Calculated properties

Crystal; Symmetry; Method; Remark; Formation energy [eV/atom]
Ca3S2Se; Immm; hybrid DFT (HSE06); doubtful: it includes the strain energy of another functional's geometry; -2.26
NiRuSc2; P4/mmm; DFT (r2SCAN); -; -0.60